First-principles data

crystal  symmetry  system  method  result
δ-Sb2Te  -  biaxially strained by +1.5% in the (10-10) plane  rVV10  average volume per atom 34.2 Å³/atom
Mg2S3SeZn2  P3m1  -  GLLB-SC  theoretical energy gap 3.22 eV